Calculated properties

rearranged form of amorphous HfO2 with F, then modified (added HF: 1.7 per nm²), recoil ejection of HfF from the surface, outward-normal kick to the whole HfF group, 4 Hf-F and 1 Hf-O bonds to the surface, Hf 1.84 Å below the highest atom, 1.19 nm² cell, 0 K / r2SCAN meta-GGA (remark: a learned potential made the glass) / mean Bader charge of the O bonded to it (before the kick) -1.28 e
a-SiO2 after densification, reaction Si-O + H2 → Si-H + H-O of one molecule with one Si-O bond, attack on Si bonded to 4 O, cleaving one typical 1.61 Å bond to O that bridges 2 Si at 142° / rev-vdW-DF2 on r²SCAN+rVV10 geometries (remark: the same calculation in r2SCAN+rVV10 missed its lab check on reaction energies; the glass is a bond-switching model) / reaction energy (from the free gas and the empty glass, negative if favourable) 1.70 eV